Simulation summary

HSE predicts that an O vacancy with 2 H atoms added near the interface between orthorhombic Hf0.5Zr0.5O2(100) and amorphous SiO2 (orthorhombic Hf0.5Zr0.5O2 side, distance to interface 1 = 0.3 Å) (remark: one site in one model; a metastable level; the passivant doesn't stay bonded at the defect; its depth differs with its charge; this method missed its lab check) has a trap energy above the o-Hf0.5Zr0.5O2 valence band maximum, +3/+2 transition of 1.47 eV.

HSE predicts that an O vacancy near the interface of orthorhombic Hf0.5Zr0.5O2(100) on amorphous Al2O3 (3.4 Å into the amorphous Al2O3 from interface 1, at a site bonded to 3 Al) (remark: one site in one model; the defect moves or rebonds away from this site; a lower structure may be missing; this method missed its lab check) has a trap energy above the o-Hf0.5Zr0.5O2 valence band maximum, +2/0 transition of 4.66 eV, an E_C − ε(+2/0) for orthorhombic Hf0.5Zr0.5O2 of 0.91 eV, a (+2/0) charge transition level above the a-Al2O3 VBM of 4.20 eV and an E_c − E(+2/0), amorphous Al2O3 of 1.24 eV.